Formula  Symmetry  Functional  Calculated bandgap energy [eV]
BaAu<sub>2</sub>Si<sub>2</sub> (barium gold silicide)  I4/mmm, #139  HSE06  0.0